- Sr$_{2}$Ti$_{2}$Sb$_{2}$OF$_{2}$ (space group I4/mmm, #139): rev-vdW-DF2+U computed energy band gap 0.00 eV
- ordered Ge$_{0.5}$Si$_{0.5}$O$_{2}$ (space group C2, #5): DFT (PBEsol) V/N 15.6 Å³/atom
- NbWSSe$_{3}$ (space group P3m1, #156): DFT (LDA) D(E) averaged from about 0.2 eV below to about 0.2 eV above E$_{F}$ 0.497 states/eV per atom
- Hf$_{2}$NbCN$_{2}$ (space group Immm, #71): PET-MAD-S 1.6 (machine-learned potential) lowest ω$_{opt}$(Γ) (< 0 if imaginary) 123.6 cm^-1